Computed values

At the PBEsol level, orthorhombic FePdNi2 (space group No. 25) shows a cell parameter a of 3.604 Å, a cell length b of 3.629 Å, a unit-cell edge length c of 7.207 Å, a calculated density of 9.853 g/cm^3, a mean nearest-neighbour distance of 2.497 Å and a mean nearest-neighbour (NN) distance of palladium for a coordination number of 12 of 2.589 Å.